Computed values

At the DFT (r2SCAN) level, Hf1 Zn17 Zr1 in R3m, rhombohedral shows a permittivity at 633 nm (ε1) of 7.7 and a permittivity at 633 nm (ε2) of 30. According to DFT (r2SCAN), Ag4 Ca1 Mg1 Zn2 in R-3m, rhombohedral has a mean Bader charge (Ca) of 1.40 e, a mean Bader charge (Mg) of 1.58 e, a mean Bader charge (Ag) of -0.75 e and a mean Bader charge (Zn) of 0.01 e. According to DFT (r2SCAN), ordered YIn1.5Ga1.5 in Pmmm, orthorhombic has a reflectance (450 nm) of 68 %, a reflectance (550 nm) of 71 %, a reflectance (633 nm) of 70 % and a reflectance (650 nm) of 70 %. According to hybrid DFT (HSE06), Fe1 N2 Na2 in Ibam, orthorhombic has a calculated band gap of 0.96 eV. According to DFT (r2SCAN), Te4 Ti2 V1 in Cm, monoclinic has an electrons per atom (filled shells, Te 5p) of 4.5 and a band centre from the valence band top (filled shells, Te 5p) of -3.37 eV. At the DFT (r2SCAN) level, Cs1 F6 Si1 Tl1 in P312, trigonal shows a formation energy of -3.09 eV/atom. According to r2SCAN+U, Al1 Fe1 Mg1 O4 in P4122, tetragonal has a calculated least direct gap of 3.19 eV. According to r2SCAN+rVV10, As3 H5 O10 in P-1, triclinic has an elastic constant (C24) of -10.3 GPa, an elastic constant (C25) of -6.3 GPa, an elastic constant (C26) of -1.8 GPa, an elastic constant (C34) of 2.0 GPa, an elastic constant (C35) of -19.4 GPa and an elastic constant (C36) of -4.4 GPa. At the DFT (r2SCAN) level, Ca1 Ga1 Rh1 Zn2 in Imm2, orthorhombic shows a volume of 17.9 Å³/atom. At the DFT (r2SCAN) level, ZrPd6Al in P4/mmm shows a colour CIELAB (L*) of 82, a colour CIELAB (a*) of -1, a colour CIELAB (b*) of -3 and a colour CIELAB (C*) of 3. At the r2SCAN+rVV10 level, Au1 Bi1 Ca4 O1 in I4mm, tetragonal shows an interband ε2 (3 eV) of 8.0 and an interband ε2 (5 eV) of 7.4. According to DFT (r2SCAN), Mg1 Ni1 Pt2 Ti2 Zn2 in P-4m2, tetragonal (remark: metallic, and in good metals electrons carry most of the heat) has a bulk over shear modulus of 3.11, a longitudinal sound speed of 4.74 km/s, a transverse sound speed of 2.25 km/s, a mean sound speed of 2.53 km/s, a Debye temperature of 308 K and a minimum lattice thermal conductivity of 0.86 W/(m K). At the DFT (r2SCAN) level, ZrRhCuAl in F-43m shows a formation energy of -0.66 eV/atom. According to DFT (r2SCAN), La2Ni4GaSb3 in P-4m2 has a mean Bader basin volume (La) of 21.7 Å³, a mean Bader basin volume (Ni) of 15.4 Å³, a mean Bader basin volume (Ga) of 17.1 Å³ and a mean Bader basin volume (Sb) of 23.9 Å³. According to DFT (r2SCAN), Ga7 In2 in P-31m, trigonal has an electrons per atom (filled shells, In 5s) of 1.1, a band centre from the Fermi level (filled shells, In 5s) of -5.00 eV, an electrons per atom (filled shells, In 5p) of 1.7, a band centre from the Fermi level (filled shells, In 5p) of -4.02 eV, an electrons per atom (filled shells, Ga 4s) of 1.2 and a band centre from the Fermi level (filled shells, Ga 4s) of -5.68 eV. At the DFT (r2SCAN) level, As1 Cu5 Sn1 in P4/mmm, tetragonal shows an absorption of a small sphere in water (400 to 700 nm) of 17 μm²/μm³ and an absorption of a small sphere in water (700 to 1350 nm) of 7.7 μm²/μm³. At the DFT (r2SCAN) level, Al3 La12 Mg1 in P4/mmm, tetragonal shows a resistivity times mean free path along worst axis of 18.9 ×10⁻¹⁶ Ω m². At the DFT (r2SCAN) level, Mn1 Pt1 Rh1 Ti1 in F-43m, cubic shows a states at the Fermi level per eV per atom of its element (Ti 3d) of 1.08, a states at the Fermi level per eV per atom of its element (Mn 3d) of 0.21, a states at the Fermi level per eV per atom of its element (Rh 4d) of 0.61 and a states at the Fermi level per eV per atom of its element (Pt 5d) of 0.43. At the DFT (r2SCAN) level, Ca1 Co6 Sb4 in P-6m2, hexagonal shows a calculated band gap with spin-orbit coupling of 0.00 eV. According to r2SCAN+rVV10, Bi1 Ga1 In1 in P21/m, monoclinic has a field gradient Vzz (In) of -5.03 ×10²¹ V/m², a field gradient's asymmetry (In) of 0.91, a quadrupole coupling size (In) of 93.9 MHz, a highest NQR line (In) of 14.5 MHz, a field gradient Vzz (Ga) of -4.69 ×10²¹ V/m² and a field gradient's asymmetry (Ga) of 0.62. At the r2SCAN+SOC level, AgBF4 in Cmcm shows a valence spin splitting of 0.00 meV, a valence spin splitting coefficient α of 0.00 eV Å, a conduction spin splitting of 0.00 meV and a conduction spin splitting coefficient α of 0.00 eV Å. At the DFT (r2SCAN) level, F5 Ge1 In1 in Immm, orthorhombic shows a formation energy of -2.39 eV/atom. According to r2SCAN+rVV10, C24H18CuN2O8 in P-1, triclinic has a bulk over shear modulus of 2.52, a longitudinal sound speed of 4.23 km/s, a transverse sound speed of 2.16 km/s, a mean sound speed of 2.42 km/s, a Debye temperature of 331 K and a minimum lattice thermal conductivity of 1.0 W/(m K). At the DFT (r2SCAN) level, H3 O3 Sc1 in R-3, rhombohedral shows an electron density of states mass of 4.7 m_e, an effective density of conduction states at 300 K of 2.5e+20 per cm³, a distance to the next conduction band of 0.00 eV, a hole mass of 6.9 m_e, a hole density of states mass of 15 m_e and an effective density of valence states at 300 K of 1.5e+21 per cm³. According to DFT (r2SCAN), Fe2 Ta1 Ti3 in P4/mmm, tetragonal has a formation energy of -0.11 eV/atom. According to DFT (r2SCAN), Ba3 Ir1 O6 Zn1 in C2/c, monoclinic has a field gradient Vzz (Zn) of -7.79 ×10²¹ V/m², a field gradient's asymmetry (Zn) of 0.85, a quadrupole coupling size (Zn) of 23.0 MHz and a highest NQR line (Zn) of 6.23 MHz. According to DFT (r2SCAN), Ac1 Ba1 N4 Np1 in I4mm, tetragonal has a nearest neighbours (Np–N) of 2.01 Å, a nearest neighbours (Ba–N) of 2.68 Å and a nearest neighbours (Ac–N) of 2.70 Å. At the DFT (r2SCAN) level, Cu1 Ga4 Pd3 in R3, rhombohedral shows a formation energy of -0.52 eV/atom. At the DFT (r2SCAN) level, Hg1 Li1 P1 Pd4 in P4/mmm, tetragonal shows a calculated band gap with spin-orbit coupling of 0.00 eV. At the r2SCAN+rVV10 level, As2 Br3 Ca6 P1 in C2/m, monoclinic shows a hole mass (along b) of 1.6 m_e, a hole mass (along a) of 1.6 m_e and a hole mass (normal to the ab plane) of 3.1 m_e. At the DFT (r2SCAN) level, Zn2MnWN4 in I-42m shows a quadrupole coupling size (Mn) of 34.0 MHz, a highest NQR line (Mn) of 10.2 MHz, a field gradient Vzz (W) of -3.30 ×10²¹ V/m², a field gradient's asymmetry (W) of 0.01, a field gradient Vzz (N) of -1.46 ×10²¹ V/m² and a field gradient's asymmetry (N) of 0.84. At the DFT (r2SCAN) level, TiCo4Zn3 in I4/mmm shows a log moment slope with log volume of 2.13 and a hydrostatic bulk modulus of 139 GPa.